| Formula | Case | Theory | Remark | Result |
|---|---|---|---|---|
| InSb (F-43m) with Zn on 3.12% of the In sites (4.5×10²⁰ cm⁻³) | periodic array of neutral dopants, at the undoped r2SCAN+rVV10 lattice | r2SCAN | not checked against measurements | change from spin-orbit coupling in the Fermi level's depth in the band (undoped host with as many holes in rigid bands) 0.161 eV |
| GaSb (F-43m) with a substitutional germanium concentration of 1.1×10²¹ cm⁻³ (6.25% of the antimony sublattice) | periodically repeated neutral impurities, r2SCAN+rVV10 lattice of the pure host | r2SCAN | not checked against measurements | change from spin-orbit coupling in the Fermi level's depth in the band (undoped host with as many holes in rigid bands) 0.197 eV |
| α-Ga2O3 (R-3c) containing 1.3×10²¹ cm⁻³ substitutional Cl on O sites (2.08% site fraction) | neutral dopants in a periodic supercell, undoped r2SCAN lattice parameters | r2SCAN | not checked against measurements | change from spin-orbit coupling in the Fermi level's depth in the band (undoped host with as many electrons in rigid bands) 0.000 eV |
| ZnTe (space group F-43m) doped with 2.8×10²⁰ cm⁻³ Cl occupying 1.56% of the Te sublattice | periodically repeated neutral impurities, r2SCAN+rVV10 lattice of the pure host | r2SCAN | not checked against measurements | change from spin-orbit coupling in the Fermi level's depth in the band (undoped host with as many electrons in rigid bands) -0.003 eV |
| Mo-site-doped 2H-MoTe2 (P63/mmc) with an atomic ratio Ta/(Mo + Ta) of 4.17% (5.4×10²⁰ cm⁻³) | bulk layered solid, periodic dopant array in the neutral charge state, lattice constrained to that of the undoped solid (r2SCAN+rVV10) | r2SCAN on r2SCAN+rVV10 geometries | not checked against measurements | change from spin-orbit coupling in the Fermi level's depth in the band (undoped host with as many holes in rigid bands) -0.018 eV |
| GaN (P63mc) with Cl on 2.78% of the N sites (1.2×10²¹ cm⁻³) | periodic array of neutral dopants, at the undoped r2SCAN lattice | r2SCAN | not checked against measurements | change from spin-orbit coupling in the Fermi level's depth in the band (undoped host with as many electrons in rigid bands) -0.001 eV |
| α-Ga2O3 (R-3c) doped with Cl on 1.04% of the O sites (6.5×10²⁰ cm⁻³) | neutral dopants in a periodic supercell, undoped r2SCAN lattice parameters | r2SCAN | not checked against measurements | change from spin-orbit coupling in the Fermi level's depth in the band (undoped host with as many electrons in rigid bands) 0.000 eV |
| BAs (F-43m) with a substitutional germanium concentration of 2.3×10²¹ cm⁻³ (6.25% of the arsenic sublattice) | neutral dopants in a periodic supercell, undoped r2SCAN lattice parameters | r2SCAN | not checked against measurements | change from spin-orbit coupling in the Fermi level's depth in the band (undoped host with as many holes in rigid bands) 0.065 eV |
| CdTe (space group F-43m) doped with 4.5×10²⁰ cm⁻³ Na occupying 3.12% of the Cd sublattice | periodically repeated neutral impurities, r2SCAN+rVV10 lattice of the pure host | r2SCAN | not checked against measurements | change from spin-orbit coupling in the Fermi level's depth in the band (undoped host with as many holes in rigid bands) 0.107 eV |
| CdSe:In (wurtzite, P63mc) with In_Cd on 6.25% of the Cd sublattice, 1.1×10²¹ cm⁻³ | periodically repeated neutral impurities, r2SCAN+rVV10 lattice of the pure host | r2SCAN | not checked against measurements | change from spin-orbit coupling in the Fermi level's depth in the band (undoped host with as many electrons in rigid bands) 0.001 eV |
| GaAs (F-43m) with Hg on 6.25% of the Ga sites (1.4×10²¹ cm⁻³) | periodic array of neutral dopants, at the undoped r2SCAN lattice | r2SCAN | not checked against measurements | change from spin-orbit coupling in the Fermi level's depth in the band (undoped host with as many holes in rigid bands) 0.102 eV |
| Zn2SnO4 (P4122) with 6.25% Ti substitution for Zn (1.5×10²¹ cm⁻³) | q = 0 dopants repeated periodically, site bonded to 6 O, r2SCAN lattice constants of the undoped host, site point group 2 | r2SCAN | not checked against measurements | change from spin-orbit coupling in the Fermi level's depth in the band (undoped host with as many electrons in rigid bands) 0.000 eV |